First-principles data

1. GaAgTe2 (P-421m, #113): DFT-PBE D(E) averaged from about 0.2 eV below to about 0.2 eV above EF 0.391 states/eV per atom
2. ScNbCS (R3m), -1.6% uniaxial strain along [0001]: DFT-PBE D(E) averaged from about 0.2 eV below to about 0.2 eV above EF 0.299 states/eV per atom, mean Fermi velocity ⟨vF⟩ 3.260 10⁵ m/s
3. Pb2TiCrO6 (P4/mmm, #123): TPSS D(E) averaged from about 0.2 eV below to about 0.2 eV above EF 0.309 states/eV per atom, spin polarisation in the vicinity of the Fermi level 99.99 %, largest local magnetic moment (spin contribution) 1.965 μB
4. In3NSb2 (P3m1, #156): DFT-PBEsol D(E) averaged from about 0.2 eV below to about 0.2 eV above EF 0.278 states/eV per atom
5. MoReSe4 (P-6m2, #187): DFT-PBEsol D(E) averaged from about 0.2 eV below to about 0.2 eV above EF 0.537 states/eV per atom
6. In2NAs (R3m), +1% uniaxial strain along [0001]: DFT-r2SCAN D(E) averaged from about 0.2 eV below to about 0.2 eV above EF 0.134 states/eV per atom, total energy per atom referenced to zero strain 0.849 meV/atom, uniaxial normal stress (compression negative) 1.295 GPa
7. Ba2FeTaO6 (barium iron tantalate) (P4/mmm, #123), [110] axis strained uniaxially by -4.5%: LDA+U (remark: not the ground state) D(E) averaged from about 0.2 eV below to about 0.2 eV above EF 0.086 states/eV per atom, spin polarisation in the vicinity of the Fermi level -44.80 %, largest local magnetic moment (spin contribution) 4.130 μB
8. Ru4HgPb (P-6m2): SCAN D(E) averaged from about 0.2 eV below to about 0.2 eV above EF 0.863 states/eV per atom, spin polarisation in the vicinity of the Fermi level -16.27 %, largest local magnetic moment (spin contribution) 1.505 μB
9. BeHg2SiC2 (P-6m2): DFT-r2SCAN D(E) averaged from about 0.2 eV below to about 0.2 eV above EF 0.326 states/eV per atom
10. LaLuTi2O6 (I-42m): DFT-PBEsol D(E) averaged from about 0.2 eV below to about 0.2 eV above EF 0.568 states/eV per atom
11. LiNiOS (R3m, #160), at 8 GPa: DFT-PBE D(E) averaged from about 0.2 eV below to about 0.2 eV above EF 0.561 states/eV per atom, mean Fermi velocity ⟨vF⟩ 2.807 10⁵ m/s
12. NdPt5 (P6/mmm, #191): revPBE D(E) averaged from about 0.2 eV below to about 0.2 eV above EF 3.396 states/eV per atom, spin polarisation in the vicinity of the Fermi level 78.92 %, largest local magnetic moment (spin contribution) 3.224 μB
13. NbWS2Se2 (P-6m2), at 0.5 GPa: DFT (LDA) D(E) averaged from about 0.2 eV below to about 0.2 eV above EF 0.479 states/eV per atom
14. ordered W0.75Mo0.25N (Pmm2, #25): optB88-vdW D(E) averaged from about 0.2 eV below to about 0.2 eV above EF 0.521 states/eV per atom
15. ordered MnS0.5Se0.5 (P-6m2, #187): DFT-PBEsol (remark: doubtful) D(E) averaged from about 0.2 eV below to about 0.2 eV above EF 0.209 states/eV per atom
16. Pt2PdNiSi4 (Pm, #6): DFT (LDA) D(E) averaged from about 0.2 eV below to about 0.2 eV above EF 0.259 states/eV per atom